| compound | space group | functional | remark | formation energy referenced to the C2 phases of HfSi₃O₈ and HfSn₃O₈ [meV/atom] |
|---|---|---|---|---|
| HfSnSi₂O₈ | P1 | r²SCAN+rVV10 | doubtful: it includes the strain energy of another functional's geometry | 2.722 |